1. HfGe in Fm-3m: r²SCAN shear modulus μ 58.5 GPa, tensile modulus 151 GPa, Poisson's ratio 0.29, calculated density 10.5 g/cm3, bulk modulus −V(∂P/∂V) 122 GPa, universal anisotropy 2.0